DFT results

ScZnAlSn in Pmmm by HSE12s -> lowest Γ-point phonon frequency excluding acoustic modes (imaginary reported as negative) 100.5 1/cm
TiNi2Al in P4/mmm by HSEsol -> lowest Γ-point phonon frequency excluding acoustic modes (imaginary reported as negative) 151.1 1/cm
CsCdIrCl6 in P312 by vdW-DF-cx -> lowest Γ-point phonon frequency excluding acoustic modes (imaginary reported as negative) 31.25 1/cm
CsInI3 in R-3 by SevenNet-l3i5 (machine-learned potential) -> lowest Γ-point phonon frequency excluding acoustic modes (imaginary reported as negative) 17.75 1/cm
LiAlS2 (lithium aluminum disulfide) in I-42d by LDA -> lowest Γ-point phonon frequency excluding acoustic modes (imaginary reported as negative) 128.1 1/cm
Ag9NTe3 in Pm-3m by PET-MAD-S 1.6 (machine-learned potential) -> lowest Γ-point phonon frequency excluding acoustic modes (imaginary reported as negative) -35.10 1/cm
HfZr2CrC4 in C2/m by MACE-MPA-0 (machine-learned potential) -> lowest Γ-point phonon frequency excluding acoustic modes (imaginary reported as negative) 42.70 1/cm
TaPt3 in Fm-3m by EAM (force field) -> lowest Γ-point phonon frequency excluding acoustic modes (imaginary reported as negative) 98.88 1/cm
2H-LiTaSe2 in P63/mmc by r2SCAN -> lowest Γ-point phonon frequency excluding acoustic modes (imaginary reported as negative) 39.21 1/cm
Pb2ZrTiO6 (PZT 50/50) in P4/mmm by MACE-MPA-0 (machine-learned potential) -> lowest Γ-point phonon frequency excluding acoustic modes (imaginary reported as negative) -214.6 1/cm
LiSb3O4Cl2 in Amm2 by SevenNet-l3i5+D3(BJ) (machine-learned potential) -> lowest Γ-point phonon frequency excluding acoustic modes (imaginary reported as negative) 73.08 1/cm
monoclinic benzene (C6H6) in P21/c, at 0.5 GPa by r²SCAN+D3(BJ) -> lowest Γ-point phonon frequency excluding acoustic modes (imaginary reported as negative) 45.44 1/cm
C6H9FO4 in P212121 by r²SCAN+D3(BJ) -> lowest Γ-point phonon frequency excluding acoustic modes (imaginary reported as negative) 43.20 1/cm
NaGaSSe in P3m1 by rev-vdW-DF2 -> lowest Γ-point phonon frequency excluding acoustic modes (imaginary reported as negative) -28.09 1/cm
CdMn2O4 (cadmium manganite) in Imma by PET-OMat-S (machine-learned potential) -> lowest Γ-point phonon frequency excluding acoustic modes (imaginary reported as negative) 71.40 1/cm
LaCuOTe (lanthanum copper oxytelluride) in P4/nmm by PBEsol -> lowest Γ-point phonon frequency excluding acoustic modes (imaginary reported as negative) 26.72 1/cm
Ta6FeAl2 in P-62m by MACE-MPA-0 (machine-learned potential) -> lowest Γ-point phonon frequency excluding acoustic modes (imaginary reported as negative) 78.37 1/cm
Sr4Al2C in I41/amd by SevenNet-l3i5 (machine-learned potential) -> lowest Γ-point phonon frequency excluding acoustic modes (imaginary reported as negative) 39.25 1/cm
In2Ga3As4Sb in R3m by PET-OMat-S (machine-learned potential) -> lowest Γ-point phonon frequency excluding acoustic modes (imaginary reported as negative) 31.24 1/cm
WPdSi in Pnma by MACE-MPA-0 (machine-learned potential) (remark: doubtful: it relaxed to a cell whose proportions differ from the given one's by over 8%) -> lowest Γ-point phonon frequency excluding acoustic modes (imaginary reported as negative) 66.12 1/cm
KInI3 in R-3 by N12 -> lowest Γ-point phonon frequency excluding acoustic modes (imaginary reported as negative) 28.61 1/cm
InGa3SbAs3 in P1 by PBEsol -> lowest Γ-point phonon frequency excluding acoustic modes (imaginary reported as negative) 43.36 1/cm
HfTa4MoSi4 in P4/m by MACE-MPA-0 (machine-learned potential) -> lowest Γ-point phonon frequency excluding acoustic modes (imaginary reported as negative) 89.62 1/cm
SnZn2SeS2 in C2/m by PBEsol -> lowest Γ-point phonon frequency excluding acoustic modes (imaginary reported as negative) -98.75 1/cm
UHg2 in P6/mmm by HSE06 (remark: doubtful) -> lowest Γ-point phonon frequency excluding acoustic modes (imaginary reported as negative) 50.85 1/cm
MgBeSe2 in P3m1 by PBEsol -> lowest Γ-point phonon frequency excluding acoustic modes (imaginary reported as negative) 66.87 1/cm, ⟨ε∞⟩ 5.529, polarization-averaged long-wavelength refractive index 2.351, birefringence Δn (ne − no) 0.019
Lu3NiGa2Zn3 in P-62m by PET-OMat-S (machine-learned potential) -> lowest Γ-point phonon frequency excluding acoustic modes (imaginary reported as negative) 83.56 1/cm
PbZn3S2Se2 in Cmm2 by MACE-MPA-0 (machine-learned potential) -> lowest Γ-point phonon frequency excluding acoustic modes (imaginary reported as negative) 28.70 1/cm
SrLiSb in P63/mmc by MACE-MPA-0 (machine-learned potential) -> lowest Γ-point phonon frequency excluding acoustic modes (imaginary reported as negative) 58.07 1/cm
ZnTiF6 (zinc hexafluorotitanate) in P-31c by SevenNet-0 (machine-learned potential) -> lowest Γ-point phonon frequency excluding acoustic modes (imaginary reported as negative) 79.26 1/cm
Mn3STe2 in Imm2 by PET-OMat-S (machine-learned potential) (remark: not the ground state) -> lowest Γ-point phonon frequency excluding acoustic modes (imaginary reported as negative) 39.85 1/cm
WMoRuNi in Pmm2 by PET-OMat-S (machine-learned potential) -> lowest Γ-point phonon frequency excluding acoustic modes (imaginary reported as negative) 61.07 1/cm